Calculated properties

Mg₅CuAg₆ (Immm, no. 71) / DFT-r2SCAN / ⟨V_Bader⟩(Mg) 6.2 Å3 / ⟨V_Bader⟩(Cu) 14.3 Å3 / ⟨V_Bader⟩(Ag) 27.1 Å3
Ba2TiVS6 (P-3m1) / DFT-r2SCAN / ⟨V_Bader⟩(Ba) 26.2 Å3 / ⟨V_Bader⟩(Ti) 8.6 Å3 / ⟨V_Bader⟩(V) 8.6 Å3 / ⟨V_Bader⟩(S) 26.2 Å3